Calculated properties

We ran LDA on PbTiO3 with the perovskite structure ((110) film at 0% biaxial strain, space group P1, pseudocubic axes a ≤ b) (remark: the same calculation in PBEsol on the r2SCAN+rVV10 structure missed its lab check) and found that its optical dielectric constant ε_opt (E ∥ a) is 7.82, its high-frequency dielectric constant along b is 7.31 and its c-axis electronic dielectric constant is 7.63.
When (Mg + Sb)-doped rutile TiO2 (16-f.u. cell, Ti sites substituted with 1 Mg and 2 Sb) (lowest arrangement found, stress-free, space group Cm, the ideal rutile cell's axes a ≤ b) is calculated with PBEsol on r2SCAN+rVV10 geometries (remark: this method missed its lab check; the rutile cell can't hold a distortion that may lower it; its symmetry isn't settled), the optical dielectric constant ε_opt (E ∥ a) is 6.47, the high-frequency dielectric constant along b is 6.47 and the c-axis electronic dielectric constant is 7.71.
When a BaTiO3/BaZrO3 superlattice (perovskite structure, (111) orientation) (2 and 2 cation planes in turn, stress-free, space group R-3m, pseudocubic axes a ≤ b ≤ c) is calculated with LDA (remark: the same calculation in PBEsol on the r2SCAN+rVV10 structure missed its lab check), the optical dielectric constant ε_opt (E ∥ a) is 5.69, the high-frequency dielectric constant along b is 5.69 and the c-axis electronic dielectric constant is 5.69.
We ran LDA on perovskite BaZrO3 with 2 substitutional Nd_Ba and 1 V_Ba in 8 formula units (lowest arrangement found, stress-free, space group Pmm2, pseudocubic axes a ≤ b ≤ c) (remark: the same calculation in PBEsol on the r2SCAN+rVV10 structure missed its lab check) and found that its optical dielectric constant ε_opt (E ∥ a) is 4.82, its high-frequency dielectric constant along b is 4.90 and its c-axis electronic dielectric constant is 4.89.